DFT results

We ran HSE on K on In's site in InAl3As4 (P-43m) (an ordered alloy) and found that its distance from the K atom to its nearest neighbour, As (charge +1) is 2.93 Å, its displacement of the K atom from the lattice site (charge +1) is 0.70 Å, its distance from the K atom to its nearest neighbour, As (charge 0) is 2.88 Å, its displacement of the K atom from the lattice site (charge 0) is 0.71 Å, its distance from the K atom to its nearest neighbour, As (charge -1) is 2.82 Å and its displacement of the K atom from the lattice site (charge -1) is 0.56 Å.